First-principles data

We ran r2SCAN on Zn4Al3 (C2/m, No. 12) and found that its Drude plasma frequency is 8.06 eV, its Fermi velocity v_F (rms) is 11.5 ×10⁵ m/s, its ρ_0 × λ is 9.33 ×10⁻¹⁶ Ω m², its min. plasma freq. is 7.41 eV, its ω_p,max is 8.59 eV and its ρ × λ (best axis) is 8.67 ×10⁻¹⁶ Ω m².
We ran r2SCAN on HfZrBiP (P63mc) and found that its Drude plasma frequency is 2.42 eV, its Fermi velocity v_F (rms) is 4.47 ×10⁵ m/s, its ρ_0 × λ is 41.9 ×10⁻¹⁶ Ω m², its min. plasma freq. is 2.29 eV, its ω_p,max is 2.48 eV and its ρ × λ (best axis) is 39.5 ×10⁻¹⁶ Ω m².